Simulation summary

Within rev-vdW-DF2, S-site As (site 2 of 3) in ZrTiS3Se (space group P3m1) (1 in 12) is found to have a D(E) averaged from about 0.4 eV below to about 0.4 eV above E_F of 0.345 states/eV per atom.
Within PBE+D3(BJ), NbWS4 (space group P-6m2) (under +3% of biaxial strain in the (0001) plane) (remark: doubtful) is found to have a D(E) averaged from about 0.4 eV below to about 0.4 eV above E_F of 0.373 states/eV per atom.